Computed values

Task: estimate the the relaxation of a second structure type (r2SCAN+rVV10) result for SrHgS2 (strontium mercury sulfide) [R-3m].
Answer: calculated functional's gap in the chalcopyrite form 1.21 eV